DFT-HSE06 run on RbKCs2Se2 in P-4m2 finished: lattice constant a = 5.803 Å, lattice constant c = 8.205 Å, density = 3.295 g/cm³, mean distance to the nearest neighbour = 3.547 Å, mean distance from Se to its 8 nearest neighbours = 3.554 Å
r2SCAN+D3(BJ) run on Ga3InTeSe3 in Cm finished: lattice constant a = 16.92 Å, lattice constant b = 3.888 Å, lattice constant c = 6.742 Å, density = 5.201 g/cm³, mean distance to the nearest neighbour = 2.508 Å, β of the conventional cell = 97.69 °